First-principles data

When a Ga atom (bonded to 5 O; 2.40 Å from the defect) at interstitial H (charge +1; as a hydroxyl; nearest metals Ga at 2.4 Å, Ga at 2.4 Å, Ga at 2.7 Å, In at 3.1 Å and Ga at 3.1 Å) in amorphous In-Ga-Zn-O (In:Ga:Zn = 1:4:1) is calculated with r²SCAN (remark: not checked against measurements; a learned potential made the glass; without the cell's charged background, about 0.2 eV higher per unit of positive charge; with the core hole its sign may differ), the Ga 1s binding energy shift in the initial-state approximation, relative to the Ga mean in the pristine film is 0.46 eV and the ΔEB(Ga 1s, initial state) with respect to the same site in the defect-free cell is 0.38 eV.